Simulation summary

cubic Mo in Im-3m, #229, interstitial-substitutional C-F pair, with F replacing Mo and displaced from the ideal lattice site,, 108-site supercell, C–F distance 2.62 Å, no shared host neighbors, C coordinated by 5 Mo and F by 4 Mo by RPBE on rescaled r2SCAN geometries (remark: not checked against measurements; may include binding to the vacancy beside F; the interaction reaches far, so further shells and periodic images may matter) -> binding energy of the complex (positive if association is favoured) 0.274 eV
adsorbate-free Cu(100), reaction CoCp(CO)2 → Co(C5H5)(CO)* + CO* (dissociative adsorption), surface supercell of 1.01 nm² by r2SCAN+rVV10 -> difference in zero-point energy between the product and the separated reactants (product minus reactants) -0.09 eV
4H-CSi, P_Si–Cl_C center, 4H polytype, charge state +2, point group Cs by PBEsol at r2SCAN's lattice -> ⟨d(P–C)⟩ over 3 C neighbors of the defect P 1.802 Å
Tm-doped polar orthorhombic Hf0.5Zr0.5O2 (Pca2₁) with Tm on 12.5% of cation sites and charge-compensating vacancies on 3.12% of O sites, stress-free, Hf14Zr14Tm4O62 SQS supercell, one configuration by r2SCAN+rVV10 (remark: not checked against measurements) -> lattice constant a 5.249 Å, cell parameter b 5.073 Å, c-axis lattice parameter 5.119 Å
gas-phase formation of Al(CH3)I2 and CH4 from Al(CH3)2I and HI by protonolysis by ωB97M-V//ωB97X-D3(BJ) (remark: this method missed its lab check on activation energies) -> enthalpy of activation at 298 K (singlet pathway, from separated reactants) 18.2 kJ/mol
GaAl7N8 in Cm, interstitial Ar, an ordered alloy by r2SCAN with HSE06 band edges (remark: the carriers may be the host's own; a lower state may be missing; the host's gap may be too narrow) -> (+/0) level relative to the valence band maximum 1.43 eV, (+/0) level's depth below the conduction band minimum 3.80 eV
oxygen vacancy with 2 incorporated fluorine atoms near the interface of amorphous ZrO2 on amorphous SiO2, a-ZrO2 side of interface 1, d = 1.2 Å by HISS (remark: one site in one model; not checked against measurements) -> energy released on binding 2 free F atoms at constant charge 0 12.11 eV, binding energy of 2 F relative to free atoms (positive = bound), with the Fermi level at the conduction band minimum of amorphous ZrO2 12.11 eV
SiMe3(NHSiMe3) adsorbed on bare In0.5Ga0.5As(110), adsorbed without dissociation, 0.51/nm² by r2SCAN+rVV10 (remark: the alloy is an ordered stand-in) -> shortest interfacial N-In bond, adsorbate N to substrate In 2.48 Å, largest change in silicon-nitrogen bond length on adsorption 0.082 Å, largest change in nitrogen-hydrogen bond length on adsorption 0.016 Å
near-interface H interstitial in Si3N4/Si(111), d = 5.8 Å into Si from interface 1, 2-fold Si coordination for q = +1, 1-fold for q = -1 by HSE06 hybrid DFT (remark: one site in one model) -> net spin polarization N↑ − N↓ in charge state 0 1 Bohr magnetons, shortest bond length of the H atom, to Si, charge state 0 1.601 Å, net atomic charge on the H atom from IAO population analysis, charge state 0 -0.10 e, Hirshfeld spin moment of the Si atom carrying the most spin, charge state 0 0.24 Bohr magnetons
amorphous InZnO_x (In/Zn = 1/2), O atom (bonded to 1 In and 3 Zn; 2.72 Å from the defect) at an O vacancy holding two H (charge 0; as two H on metals; the missing O was bonded to 1 In and 3 Zn; nearest metals Zn at 1.9 Å, Zn at 2.0 Å, In at 2.1 Å, Zn at 2.7 Å and Zn at 2.9 Å) by r2SCAN meta-GGA (remark: not checked against measurements; a learned potential made the glass; with the core hole its sign may differ) -> initial-state contribution to the O 1s binding energy shift from the average over O atoms in the defect-free film -0.38 eV, initial-state ΔBE(O 1s) vs. the same atom without the defect -0.50 eV
amorphous indium gallium zinc oxide with an atomic ratio of In:Ga:Zn = 2:1:3, In atom (bonded to 6 O at 2.10 to 2.30 Å), no defects, quench #6 by HSE06 on r2SCAN geometries (remark: such values missed their lab check, which had only other elements; a learned potential made the glass) -> ¹¹⁵In NQCC (C_Q) -106 MHz
bare Co(0001) substrate, ordered monolayer of the phosphonic acid C12H24F3O3P (R-PO(OH)2 → RPO3H* + ½ H2, R = 12,12,12-trifluorododecyl), coverage 3.81 molecules nm⁻², 1 per surface cell by r2SCAN+rVV10 on rev-vdW-DF2 geometries (remark: not checked against measurements; uncertain by about 0.2 μB) -> change in spin moment of the ferromagnetic slab upon adsorption 0.4 μB per molecule
GaSe 4-layer slab, AbbA/BccB/CaaC/AccA stacking, stacking notation starts at the bottom, capitals mark anions by optB86b-vdW (remark: not checked against measurements) -> electrostatic potential offset of layer 2 relative to layer 1 (averaged over each layer's atoms, layers labelled from the bottom) -12.4 mV, electrostatic potential offset of layer 3 relative to layer 2 (averaged over each layer's atoms, layers labelled from the bottom) -23.6 mV, electrostatic potential offset of layer 4 relative to layer 3 (averaged over each layer's atoms, layers labelled from the bottom) -10.9 mV
isolated F adatom on Nb(100) by transition-state theory on r2SCAN+rVV10 (remark: this method missed its lab check on barriers) -> surface-diffusion hop rate per path, lowest-barrier direction, 25 °C 2.2e+08 s⁻¹, surface-diffusion hop rate per path, lowest-barrier direction, 100 °C 1.8e+09 s⁻¹, surface-diffusion hop rate per path, lowest-barrier direction, 250 °C 2e+10 s⁻¹, surface-diffusion hop rate per path, lowest-barrier direction, 400 °C 7.7e+10 s⁻¹
amorphous In-Zn oxide (In:Zn = 1:3), Zn atom (neighbours O at 1.94, 1.98 and 2.00 Å; H at 1.64 Å; nearest metal Zn at 2.74 Å; 1.64 Å from the defect) at an O vacancy holding one H (charge -1; as H on metal; the missing O was bonded to 2 In and 2 Zn; nearest metals Zn at 1.9 Å, In at 1.9 Å, Zn at 2.1 Å, In at 2.4 Å and Zn at 2.7 Å) by HSE06 on r2SCAN geometries (remark: such values missed their lab check; a learned potential made the glass; it may ionize in a larger cell; metals trap two of the electrons, and in HSE06 such forms are almost never as stable as charge +1) -> ⁶⁷Zn quadrupolar coupling constant C_Q -11.7 MHz, asymmetry parameter η of the electric field gradient tensor 0.40
Si vacancy near the interface of a SiO2 layer on 4H-SiC(11-20), 3.8 Å past interface 1 into 4H-SiC, position bonded to 4 carbon atoms by HISS (remark: one site in one model; the same calculation in HSE06 missed its lab check) -> position of the -1/-2 charge transition level relative to the valence-band maximum of 4H-SiC 2.85 eV, position of the -2/-3 charge transition level relative to the valence-band maximum of 4H-SiC 3.33 eV